Simulation summary

bixbyite indium oxide (Ia$\bar{3}$, cubic), C$_{O}$–Ge$_{In}$ pair, charge state +3, C1 symmetry by PBEsol at r2SCAN's lattice -> mean distance from C to 2 O neighbours (for the defect's C) 1.288 Å
m-hafnium oxide, C$_{O}$–Mg$_{Hf}$ pair, q = +2, 3-coordinate O site, point group C1 by r2SCAN -> mean distance from C to 2 O neighbours (for the defect's C) 1.321 Å, net spin moment 0 μB
sapphire (alumina), C$_{Al}$–V$_{O}$ pair, charge state +1, C1 symmetry by HSE06 at r2SCAN's lattice -> mean distance from C to 2 O neighbours (for the defect's C) 1.329 Å
α-quartz silica (P3$_{2}$21, trigonal), C$_{Si}$–F$_{O}$ pair, charge state -1, C1 symmetry by r2SCAN -> mean distance from C to 2 O neighbours (for the defect's C) 1.408 Å, bond length F-Si (at the defect) 1.655 Å, net spin moment 0 μB